Simulation summary

r2SCAN run on Sc₁₅MnGdBa₁₅O₄₀ (P1) finished: average volume per atom = 15 Å^3/atom
HSE06 run on Mn₂Cu₁₀Sb₄S₁₃ (I4̄2m) finished: average volume per atom = 20 Å^3/atom
HSE06 run on Ag3CuAl4Ge4S16 (P-4) finished: formation enthalpy = -0.7 eV per atom
r2SCAN run on MgCs₂GeCl₆ (Amm2) finished: magnetization M = 0.0 μB per atom